DFT results

PBEsol gives AuPbBi in P3m1 (on the lattice of AuSnBi) an electronic DOS in a window of about ±0.2 eV centered on the Fermi energy of 0.466 states/eV per atom and an avg. Fermi velocity vF of 10.99 10⁵ m/s.
revTPSS gives the Fe-Pt-Pd compound FePt₄Pd₃ in I4/mmm an electronic DOS in a window of about ±0.2 eV centered on the Fermi energy of 1.047 states/eV per atom, a spin polarization near the Fermi level of -9.55 % and a largest local magnetic moment (spin contribution) of 3.286 μ_B.
OFR2 predicts that the Ni-Al compound NiAl₄ in I4/m has an electronic DOS in a window of about ±0.2 eV centered on the Fermi energy of 0.417 states/eV per atom.
LDA predicts that the Hf-Ir-Au-Al compound Hf₃IrAu₂Al₃ in P6̄2m (under 12 GPa pressure) has an electronic DOS in a window of about ±0.2 eV centered on the Fermi energy of 0.455 states/eV per atom.
PBEsol predicts that the Ru-Rh-Co compound Ru₄Rh₃Co in Pm (-0.8% (001) biaxial strain) has an electronic DOS in a window of about ±0.2 eV centered on the Fermi energy of 1.104 states/eV per atom, a spin polarization near the Fermi level of 5.33 %, a largest local magnetic moment (spin contribution) of 1.358 μ_B, an E_strain of 3.522 meV atom⁻¹ and an average in-plane normal stress (+ tensile, − compressive) of -5.258 GPa.
r2SCAN-L predicts that the Ta-Ti compound Ta₅Ti₃ in Im3̄m has an electronic DOS in a window of about ±0.2 eV centered on the Fermi energy of 1.808 states/eV per atom.
r2SCAN+SOC predicts that Nb5W4Co in P4/mmm (-3% biaxial strain in the (100) plane) (remark: not the ground state; doubtful) has an electronic DOS in a window of about ±0.2 eV centered on the Fermi energy of 0.696 states/eV per atom.
BLYP gives Ca2MgPd4Ga3 in P-4m2 an electronic DOS in a window of about ±0.2 eV centered on the Fermi energy of 0.441 states/eV per atom.
PBEsol gives GaCoF₆ (gallium cobalt fluoride) in R3̄ (remark: doubtful: the average over energy may be far from the value at the Fermi level itself, and can even change the other way) an electronic DOS in a window of about ±0.2 eV centered on the Fermi energy of 0.750 states/eV per atom.
r2SCAN predicts that PbSn₂Cd₂Te₅ (lead tin cadmium telluride) in I4mm has an electronic DOS in a window of about ±0.2 eV centered on the Fermi energy of 0.118 states/eV per atom.
PBEsol predicts that the Mo-Rh compound Mo₂Rh₃ in I4/mmm has an electronic DOS in a window of about ±0.2 eV centered on the Fermi energy of 1.180 states/eV per atom.
LDA predicts that SbInPAs in R3m (at 4 GPa) has an electronic DOS in a window of about ±0.2 eV centered on the Fermi energy of 0.245 states/eV per atom and an avg. Fermi velocity vF of 5.484 10⁵ m/s.
r2SCAN+SOC gives V₂CrP₆ (vanadium chromium phosphide) in P6/mmm an electronic DOS in a window of about ±0.2 eV centered on the Fermi energy of 0.904 states/eV per atom.
vdW-DF-cx gives Zr4TaN4 in I4/m (+3% biaxial strain in the (001) plane, other dimensions held) an electronic DOS in a window of about ±0.2 eV centered on the Fermi energy of 0.380 states/eV per atom.
LDA predicts that W₂TiS₆ (tungsten titanium sulfide) in P6̄m2 has an electronic DOS in a window of about ±0.2 eV centered on the Fermi energy of 0.190 states/eV per atom.
PBEsol gives the Fe-Co-Ni compound FeCo₄Ni₂ in R3m (-1% (0001) biaxial strain) an electronic DOS in a window of about ±0.2 eV centered on the Fermi energy of 1.116 states/eV per atom, a spin polarization near the Fermi level of -55.76 %, a largest local magnetic moment (spin contribution) of 2.131 μ_B, an E_strain of 3.319 meV atom⁻¹ and an average in-plane normal stress (+ tensile, − compressive) of -5.066 GPa.
SOGGA gives SrPdAs (strontium palladium arsenide) in P6̄m2 (remark: doubtful: the average over energy may be far from the value at the Fermi level itself, and can even change the other way) an electronic DOS in a window of about ±0.2 eV centered on the Fermi energy of 0.499 states/eV per atom.
GAM predicts that XA-type CoFe₂Si has an electronic DOS in a window of about ±0.2 eV centered on the Fermi energy of 0.684 states/eV per atom, an avg. Fermi velocity vF of 3.616 10⁵ m/s, a spin polarization near the Fermi level of -38.47 % and a largest local magnetic moment (spin contribution) of 2.803 μ_B.
MS1 predicts that SrNbF₆ (strontium niobium fluoride) in Fm3̄m (remark: doubtful: the average over energy may be far from the value at the Fermi level itself, and can even change the other way) has an electronic DOS in a window of about ±0.2 eV centered on the Fermi energy of 1.839 states/eV per atom.
MS0 gives the Nb-Al compound Nb₃Al₄ in I4/mmm an electronic DOS in a window of about ±0.2 eV centered on the Fermi energy of 0.665 states/eV per atom.
mBEEF gives As₃CuGe₂ in Imm2 (remark: doubtful: the average over energy may be far from the value at the Fermi level itself, and can even change the other way) an electronic DOS in a window of about ±0.2 eV centered on the Fermi energy of 0.089 states/eV per atom.
HSE06 gives the Mo-Al compound Mo₃Al in Fm3̄m (same cell size and shape as Fe₃Al) an electronic DOS in a window of about ±0.2 eV centered on the Fermi energy of 0.384 states/eV per atom and an avg. Fermi velocity vF of 7.709 10⁵ m/s.
PBEsol predicts that the Ti-Ru compound Ti₅Ru₃ in P4/mmm (+1.6% (100) biaxial strain) has an electronic DOS in a window of about ±0.2 eV centered on the Fermi energy of 0.727 states/eV per atom, an E_strain of 9.056 meV atom⁻¹ and an average in-plane normal stress (+ tensile, − compressive) of 6.104 GPa.
BEEF-vdW predicts that TaNi6Cd in P4/mmm (-1% biaxial strain in the (001) plane) has an electronic DOS in a window of about ±0.2 eV centered on the Fermi energy of 0.861 states/eV per atom, an E_strain of 1.924 meV atom⁻¹ and an average in-plane normal stress (+ tensile, − compressive) of -2.316 GPa.